DFT results

## MgZnO2 in Pmc21, Ta on Zn's site, an ordered alloy
r²SCAN results
Bader charge of the Ta atom (defect charge +3): 2.91 e
Bader charge of the Ta atom (defect charge +1): 2.91 e